DFT results

* WSe₃ [Pm-3m], under biaxial strain of +2.4% in the (001) plane: r2SCAN meta-GGA (remark: doubtful: the k-mesh, or the interpolation on it, may be too coarse) shortest bond length from W to its first coordination sphere 2.428 Å, strain along the (001) plane normal -1.313 %
* 2H-SnS₂, under biaxial strain of -1.6% in the (10-10) plane: r2SCAN+D3(BJ) lowest Γ-point phonon frequency excluding acoustic modes (imaginary reported as negative) 206.6 cm-1